Calculated properties

Formula  System  Method  Remark  Nuclear quadrupole coupling constant C_Q of ⁷¹Ga [MHz]
amorphous InGaZnO<sub>4</sub> quenched at 270 K/ps  Ga atom (bonded to 4 O; 3.54 Å from the defect) at an O vacancy (charge +2; the missing O was bonded to 3 In and 1 Ga; nearest metals In at 2.2 Å, In at 2.3 Å, Ga at 2.3 Å, In at 2.7 Å and In at 3.4 Å)  LAK on r2SCAN geometries  such values missed their lab check; a learned potential made the glass; the structure isn't a minimum in HSE06  -17.4